Simulation summary

With harmonic transition-state theory on r²SCAN+rVV10//rev-vdW-DF2, we obtain for the reaction Si3H8* → SiH3SiH2SiH2* + H* on Si-terminated PtSi(011) (axes b < a < c) precovered with 5.1 F per nm² (1.58 nm² cell) (remark: the same calculation in rev-vdW-DF2 missed its lab check on clean surfaces' barriers; any barrier to entering the layer is left out) a log10(reaction probability per collision from the gas) at 300 °C, site blocking by the layer ignored of -3.8.
Calculations on substitutional Re on the Ga site (ReGa) in IGZO in P2/m (Ga and Zn ordered in rows, charge +2, spin 1, about Cs symmetry, nucleus: Zn with 4 O at 1.93 to 2.07 Å, 3.29 Å from the atom with the most spin, mean of 2 alike) with r²SCAN on HSE06 geometries yield a quadrupole coupling constant of ⁶⁷Zn of 14.4 MHz and an atomic spin population (Voronoi partitioning) of 0.006 electrons.